Calculated properties

Crystal	Space group	Method	Remark	Result
3R-Cl₂Zr	-	HSE06 with spin–orbit coupling	-	intrinsic thermopower at 900 K 142 uV/K
BiInO₄	#13	r²SCAN with spin–orbit coupling	The undoped crystal's own electrons and holes change the coefficient by 10 μV/K or more up to 10¹⁹ per cm³ at 300 K, up to 10²⁰ at 600 K and up to 10²¹ at 900 K, and the second set's often at heavier doping and lower temperature too. Those values, of which some even have their sign reversed, hang on the gap, and on giving electrons and holes the same relaxation time. r2SCAN usually makes a gap too narrow. HSE06 gives these bands a gap of 1.16 eV	intrinsic thermopower at 300 K -338 uV/K; intrinsic thermopower at 600 K -167 uV/K; intrinsic thermopower at 900 K -130 uV/K
NbSbSi	#129	r²SCAN with spin–orbit coupling	The undoped crystal's own electrons and holes change the coefficient by 10 μV/K or more up to 10²¹ per cm³ at 300 K, up to 10²¹ at 600 K and up to 10²¹ at 900 K, and the second set's often at heavier doping and lower temperature too. Those values, of which some even have their sign reversed, hang on the overlap, and on giving electrons and holes the same relaxation time. HSE06 gives these bands no gap	intrinsic thermopower at 300 K -7 uV/K; intrinsic thermopower at 600 K -9 uV/K; intrinsic thermopower at 900 K -8 uV/K
AgAlTeSe	I212121	r²SCAN with spin–orbit coupling	-	intrinsic thermopower at 900 K -660 uV/K
SnNb3S6	P63/mcm	r²SCAN with spin–orbit coupling	The undoped crystal's own electrons and holes change the coefficient by 10 μV/K or more up to 10²¹ per cm³ at 300 K, up to 10²¹ at 600 K and up to 10²¹ at 900 K, and the second set's often at heavier doping and lower temperature too. Those values hang on the overlap, and on giving electrons and holes the same relaxation time. r2SCAN can close a real gap. HSE06 gives these bands no gap	Sa (undoped, 300 K) 13 uV/K; Sa (undoped, 600 K) 26 uV/K; Sa (undoped, 900 K) 36 uV/K; Seebeck tensor component Scc at 300 K without doping 63 uV/K; Seebeck tensor component Scc at 600 K without doping 120 uV/K; Seebeck tensor component Scc at 900 K without doping 161 uV/K
As₂Sn₂Sr	#166	r²SCAN with spin–orbit coupling	The undoped crystal's own electrons and holes change the coefficient by 10 μV/K or more up to 10¹⁹ per cm³ at 300 K, up to 10²⁰ at 600 K and up to 10²⁰ at 900 K, and the second set's often at heavier doping and lower temperature too. Those values, of which some even have their sign reversed, hang on the gap, and on giving electrons and holes the same relaxation time. r2SCAN usually makes a gap too narrow. HSE06 gives these bands a gap of 0.03 eV	intrinsic thermopower at 300 K -105 uV/K; intrinsic thermopower at 600 K -88 uV/K; intrinsic thermopower at 900 K -71 uV/K
MgBeSi2P4	I-4	r²SCAN with spin–orbit coupling	-	Sa (undoped, 900 K) -352 uV/K; Seebeck tensor component Scc at 900 K without doping -131 uV/K
alpha-INZr	-	r²SCAN with spin–orbit coupling	-	intrinsic thermopower at 900 K -105 uV/K